First-principles data

r2SCAN+rVV10//rev-vdW-DF2 gives *Ti(NH2)I2 → *Ti(NH)I2 + *H on the N/Ti-terminated TiN(100) facet (remark: this method puts whole depositions too far uphill) a reaction energy (each species adsorbed separately) of 0.31 eV.
r2SCAN with HSE06 band edges predicts that Fe on Ga's site in zinc-blende GaAs (space group F-43m) (remark: unreliable, as a larger cell changes the relaxation energy greatly; this method missed its lab check on levels) has a mean phonon energy (electron capture at charge 0) of 26 meV.
r2SCAN+rVV10 predicts that the reaction Si-O + HF → Si-F + H-O of one molecule with one Si-O bond in Si32C16O48H32 supercell representing OSG (SiCOH) with one CH2 bridge per three oxygen bridges (at one 1.63 Å bond picked as typical, with the attacked Si bonded to 4 O, and the leaving O to 2 Si at an angle of 128° to the bond) (remark: barely checked against measurements; the glass is a bond-switching model; probably about 0.2 eV too low, to judge by coupled cluster on molecules) has a transition-state energy (relative to the free gas and the empty glass) of 1.10 eV and an activation barrier (from the molecule's lowest state beside the bond) of 1.55 eV.
ωB97M-V//ωB97X-D3(BJ) predicts that the protonolysis reaction WOF4(g) + HCl(g) → WOClF3(g) + HF(g) (remark: this method missed its lab check on activation energies) has an activation enthalpy at 298 K (from separated reactants, singlet path) of 46.1 kJ/mol.
one-shot HSE06 on r2SCAN+rVV10 orbitals and geometries gives a free-standing (111) slab of polar orthorhombic (Pca21) HfO2 with 5 cation layers (polar axis c, with 4 × (O replaced by 2 F) on each face per 45 Å² cell) (remark: not checked against measurements; the k-mesh can miss a band edge) an electron affinity (from the bulk band edge, polarization's positive face) of 3.14 eV and an electron affinity (from the bulk band edge, polarization's negative face) of 4.52 eV.
r²SCAN predicts that an In atom (with a share of the trapped electrons; neighbours O at 2.09, 2.31, 2.35 and 2.45 Å; nearest metal Ga at 2.82 Å; 1.87 Å from the defect) at an O vacancy (charge 0; the missing O was bonded to 1 In and 2 Ga; nearest metals Ga at 1.7 Å, In at 1.9 Å, Ga at 2.4 Å, In at 3.3 Å and Ga at 3.4 Å) in amorphous InGaZnO4 (cooled at 3 K/ps) (remark: not checked against measurements; a learned potential made the glass; with the core hole its sign may differ) has an initial-state In 1s binding-energy shift (relative to its element's mean in the defect-free film) of 0.60 eV and an initial-state In 1s binding-energy shift (relative to the same atom without the defect) of 0.05 eV.
binary-encounter-Bethe (BEB) theory on Hartree-Fock orbitals with an ωB97M-V threshold gives gaseous BBr (name: boron monobromide) (remark: not checked against measurements) a total electron-impact ionization cross section at 70 eV of 5.88 Å², a total electron-impact ionization cross section at 100 eV of 5.50 Å², a total electron-impact ionization cross section at 200 eV of 4.11 Å², a total electron-impact ionization cross section at 500 eV of 2.30 Å² and a total electron-impact ionization cross section at 1000 eV of 1.37 Å².
a collision-limit estimate on PBE0-D3(BJ) predicts that the gas-phase reaction SnHBr3 → SnBr3 + H (remark: not checked against measurements) has a log10 of an upper bound on the high-pressure rate constant in s⁻¹ (200 °C) of -12.4, a log10 of an upper bound on the high-pressure rate constant in s⁻¹ (300 °C) of -7.4 and a log10 of an upper bound on the high-pressure rate constant in s⁻¹ (400 °C) of -3.8.
r2SCAN-D4//PBE0-D3(BJ) gives the gas-phase reaction Mo(NtBu)2Et2 → Mo(NtBu)2Et + Et a bond dissociation enthalpy at 298 K of 246.9 kJ/mol.
r2SCAN ΔSCF predicts that interstitial carbon neighboring an interstitial nitrogen atom (C_{i}–N_{i}) in 4H-carborundum (4H polytype, charge +1, on the Si site with 4 C at 1.89 to 1.90 Å and the C site with 4 Si at 1.88 to 1.90 Å, atom: C with 2 C at 1.34 to 1.42 Å and 1 Si at 1.71 Å, part of the defect) (remark: such values missed their lab check) has a core-level C 1s binding-energy shift (relative to the mean over C's sites in the perfect crystal) of 0.80 eV, an initial-state part of the C 1s shift (relative to the mean over C's sites in the perfect crystal) of 0.59 eV and a final-state (screening) part of the C 1s shift (relative to the mean over C's sites in the perfect crystal) of 0.21 eV.
r2SCAN+rVV10//rev-vdW-DF2 predicts that dissociation of adsorbed SiHF into SiH* and F* on Si-terminated CoSi2(111) (remark: the same calculation in rev-vdW-DF2 missed its lab check) has an activation barrier from the adsorbed reactant of 1.05 eV.
transition-state theory on HSE06-D3(BJ)//r2SCAN+rVV10 with a ωB97M-V cluster correction gives the etch step (*O)2Si(OH)2 + H2O(g) + H2O(g) → (*O)Si(OH)3 + *OH + H2O(g) (H2O breaking the Si-O back bond, with a second H2O as the proton's relay; once the site has reacted with 1 H2O) on a-SiO2 (4.1 OH/nm²) (at the Si that starts bonded to O at 1.61, O at 1.63, O at 1.63 and O at 1.63 Å, whose 1.63 Å bond breaks, 1.45 nm² cell) (remark: r2SCAN+rVV10 missed its lab check on barriers; a barrierless path may exist; one patch of a glass that a learned potential made; one site of one small amorphous model; the surface is metastable, as it has a lower form) a log10 of the rate constant of crossing the barrier in s⁻¹ (from the adsorbed state, 25 °C) of -11.8, a log10 of the rate constant of crossing the barrier in s⁻¹ (from the adsorbed state, 250 °C) of -1.5 and a log10 of the rate constant of crossing the barrier in s⁻¹ (from the adsorbed state, 600 °C) of 4.0.
HSE06-D3(BJ)//r2SCAN+rVV10 gives the etch step (*N)3Si(NH2) + H2O(g) → (*N)3Si(OH) + NH3(g) (H2O replacing NH2) on β-Si3N4(10-10) with NH2 and NH coverages of 4.5 and 4.5 nm⁻² (1.32 nm² cell) (remark: r2SCAN+rVV10 missed its lab check on barriers) an activation barrier (from the adsorbed state) of 1.32 eV, a transition-state energy (relative to the separated reactants) of 0.74 eV and a reverse barrier (from the adsorbed products) of 1.75 eV.
r2SCAN+rVV10 gives the reaction SiPh(OMe)3 → C9H13O3Si* + H* (by C-H scission; SiPh(OMe)3 = trimethoxy(phenyl)silane) on clean tungsten (110) surface (1.13 nm² cell) (remark: crowded by its periodic images) a Bader charge of the reacting W atom at the transition state of 0.35 e, a Bader charge of the reacting C atom at the transition state of -0.47 e and a Bader charge of the reacting H atom at the transition state of -0.17 e.
r²SCAN predicts that an N vacancy near the interface of Al0.25Ga0.75N strained in-plane to the GaN(0001) lattice (0.9 Å into the GaN from interface 2, the N face, (000-1), of GaN against Al0.25Ga0.75N, at a site bonded to 1 Al + 3 Ga, Fermi level at the VBM of GaN, against N2 molecules) (remark: one site in one model; not checked against measurements) has a formation energy (charge +3) of 2.25 eV, a formation energy (charge +2) of 2.29 eV, a formation energy (charge +1) of 2.21 eV, a formation energy (charge 0) of 4.73 eV and a formation energy (charge -1) of 7.51 eV.
a mean-field microkinetic model on r2SCAN+rVV10//rev-vdW-DF2 (worse than guessing on published processes) gives thermal ALD of CuAl2 on Al-terminated θ-CuAl2(001) from [Cu(Me-amd)]2, then Al(CH3)3 (doses: 10 Pa for 2 s then 100 Pa for 10 s, with 5 s purges, Me-amd: N,N'-dimethylacetamidinate) (remark: this model missed its lab check; growth from the precursor alone may be false; the precursor already loosens a ligand as it lands; the model has no sink for the precursor's carbon, so any that stays limits growth; saturation is unsure, as dense layers rebuild the surface; no growth of CuAl2, with solid AlN favoured; that may be false, as this functional puts deposition too far uphill; not yet steady) a net Al growth per cycle (200 °C) of 0.042 atoms/nm² and a net Cu growth per cycle (200 °C) of 0.094 atoms/nm².